Computed values

Calculations on NbW3S7Se [P3m1, #156] (under uniaxial strain of +2% in the [1-100] direction) with GFN1-xTB (tight binding) yield a mean density of states in a window of roughly ±0.4 eV centred on E_F of 0.264 states/eV per atom, an elastic strain energy of 3.455 meV/atom and a uniaxial stress (+ tensile, − compressive) of 3.141 GPa.
Calculations on AuNiSe2 [Amm2, #38] with DFT-PBEsol (remark: doubtful) yield a mean density of states in a window of roughly ±0.4 eV centred on E_F of 0.730 states/eV per atom.
Calculations on NbMoS4 [P-3m1, #164] with DFT (LDA) (remark: doubtful) yield a mean density of states in a window of roughly ±0.4 eV centred on E_F of 0.353 states/eV per atom.
With DFT (LDA), we obtain for Zr4SSe6Te [P3m1] (+1% biaxial strain in the (0001) plane) a mean density of states in a window of roughly ±0.4 eV centred on E_F of 0.171 states/eV per atom.
With LDA (VWN), we obtain for TaTi5C4Si2 [P-3m1, #164] a mean density of states in a window of roughly ±0.4 eV centred on E_F of 0.306 states/eV per atom.
Calculations on RuCuAl4 [P21/m, #11] (under uniaxial strain of +3% in the [001] direction) with DFT-PBEsol yield a mean density of states in a window of roughly ±0.4 eV centred on E_F of 0.411 states/eV per atom and an elastic strain energy of 6.529 meV/atom.
With DFT-r2SCAN, we obtain for Nb4VSe8 [P63/mmc, #194] (under an applied pressure of 8 GPa) a mean density of states in a window of roughly ±0.4 eV centred on E_F of 0.327 states/eV per atom, a near-E_F spin polarization of 17.47 % and a largest local magnetic moment (spin contribution) of 1.712 μ_B.
Calculations on ScMn2AlC [P4/mmm, #123] (collinear AFM, moments changing sign from one (110) plane to the next) with DFT-PBEsol yield a mean density of states in a window of roughly ±0.4 eV centred on E_F of 0.768 states/eV per atom, a largest local magnetic moment (spin contribution) of 1.678 μ_B and an E − E_FM (FM-initialized reference) of -9.29 meV per Mn atom.
Calculations on Ag5CuSn2 [Pm, #6] (under uniaxial strain of +1% in the [010] direction) with DFT-PBE yield a mean density of states in a window of roughly ±0.4 eV centred on E_F of 0.266 states/eV per atom.
With PBE+D3(BJ), we obtain for NbWMo2Se8 [P3m1, #156] ((0001)-plane biaxial strain: -3%) a mean density of states in a window of roughly ±0.4 eV centred on E_F of 0.254 states/eV per atom, an elastic strain energy of 26.45 meV/atom and a mean in-plane stress σ_∥ (positive = tensile) of -7.168 GPa.
With DFT (LDA), we obtain for palladium diselenide [Pa-3, #205] (under uniaxial strain of +2.4% in the [001] direction) a mean density of states in a window of roughly ±0.4 eV centred on E_F of 0.553 states/eV per atom.
With DFT-PBEsol, we obtain for AgMn4O8 [R-3m, #166] (remark: doubtful) a mean density of states in a window of roughly ±0.4 eV centred on E_F of 0.327 states/eV per atom and a near-E_F spin polarization of -96.21 %.
Calculations on B2 CdAu [Pm-3m, #221] with AM05 yield a mean density of states in a window of roughly ±0.4 eV centred on E_F of 0.247 states/eV per atom.
Calculations on NiVTe4 [P21/m] (-1.2% uniaxial strain along [010]) with DFT-PBE yield a mean density of states in a window of roughly ±0.4 eV centred on E_F of 0.556 states/eV per atom.
Calculations on FePt3 [P4/mmm, #123] (+1.5% (001) biaxial strain, out-of-plane dimension fixed) with DFT-PBEsol yield a mean density of states in a window of roughly ±0.4 eV centred on E_F of 0.968 states/eV per atom, a largest local magnetic moment (spin contribution) of 3.273 μ_B, an elastic strain energy of 10.72 meV/atom and a mean in-plane stress σ_∥ (positive = tensile) of 7.748 GPa. Experiment gives unstrained FePt3 (phase not stated) an ordered moment of 3.3 μB (for Fe).
With DFT-PBEsol, we obtain for TiCr2 [P63/mmc, #194] (in the unit cell of HfCr2) a mean density of states in a window of roughly ±0.4 eV centred on E_F of 0.858 states/eV per atom.
With revTPSS, we obtain for Nb3AsP2 [Cm, #8] (Cm-type order, 42% pairs of dissimilar atoms) a mean density of states in a window of roughly ±0.4 eV centred on E_F of 0.276 states/eV per atom.
Calculations on LiZnGa2 [P2/m, #10] with SCAN yield a mean density of states in a window of roughly ±0.4 eV centred on E_F of 0.259 states/eV per atom.
Calculations on NiAgIn [P3m1] with revPBE yield a mean density of states in a window of roughly ±0.4 eV centred on E_F of 0.566 states/eV per atom.
With DFT-PBE, we obtain for HfZr2NbO8 [Pmm2, #25] (under uniaxial strain of -1.5% in the [100] direction) (remark: doubtful) a mean density of states in a window of roughly ±0.4 eV centred on E_F of 0.259 states/eV per atom.
With DFT-PBE, we obtain for InAgS [Cmme, #67] (remark: doubtful) a mean density of states in a window of roughly ±0.4 eV centred on E_F of 0.164 states/eV per atom.
With DFT-PBE, we obtain for Ag11CuSn4 [Fmm2, #42] (+3% (010) biaxial strain, out-of-plane dimension fixed) a mean density of states in a window of roughly ±0.4 eV centred on E_F of 0.277 states/eV per atom, an elastic strain energy of 16.95 meV/atom and a mean in-plane stress σ_∥ (positive = tensile) of 4.376 GPa.
With DFT-r2SCAN, we obtain for CuIn5O8 [F-43m, #216] a mean density of states in a window of roughly ±0.4 eV centred on E_F of 0.204 states/eV per atom.
Calculations on GeBi2Ga2Te7 [P3m1] with rev-vdW-DF2 (remark: doubtful: the average over energy may be far from the value at the Fermi level itself, and can even change the other way) yield a mean density of states in a window of roughly ±0.4 eV centred on E_F of 0.389 states/eV per atom.
With LAK, we obtain for CaMg4Hf [P-6m2, #187] a mean density of states in a window of roughly ±0.4 eV centred on E_F of 0.837 states/eV per atom.
With DFT-PBEsol, we obtain for AlBAs2 [Cm] (+0.5% biaxial strain in the (001) plane) a mean density of states in a window of roughly ±0.4 eV centred on E_F of 0.158 states/eV per atom, an elastic strain energy of 0.366 meV/atom and a mean in-plane stress σ_∥ (positive = tensile) of 0.565 GPa.
With DFT-PBE, we obtain for Li3Ni3TeO8 [R-3m, #166] ((0001)-plane biaxial strain: -2.4%) a mean density of states in a window of roughly ±0.4 eV centred on E_F of 0.225 states/eV per atom, a near-E_F spin polarization of 88.02 % and a largest local magnetic moment (spin contribution) of 1.314 μ_B.
Calculations on TiGaAl [I41md, #109] (under uniaxial strain of +1% in the [001] direction) with DFT-PBEsol yield a mean density of states in a window of roughly ±0.4 eV centred on E_F of 0.433 states/eV per atom, an elastic strain energy of 0.815 meV/atom and a uniaxial stress (+ tensile, − compressive) of 1.932 GPa.
With DFT (LDA), we obtain for NaSbSTe [Pmm2, #25] a mean density of states in a window of roughly ±0.4 eV centred on E_F of 0.255 states/eV per atom.
With r2SCAN+D3(BJ), we obtain for HfTaSi2O8 [C2/m, #12] ((100)-plane biaxial strain: -2.25%) (remark: doubtful) a mean density of states in a window of roughly ±0.4 eV centred on E_F of 0.076 states/eV per atom.
With DFT-r2SCAN, we obtain for HfTi2Nb3N6 [C2/m, #12] (under uniaxial strain of -1% in the [001] direction) a mean density of states in a window of roughly ±0.4 eV centred on E_F of 0.405 states/eV per atom.
With rVV10, we obtain for Ge2SbGaTe5 [P3m1, #156] (P3m1-type order, 20% pairs of dissimilar atoms) a mean density of states in a window of roughly ±0.4 eV centred on E_F of 0.397 states/eV per atom.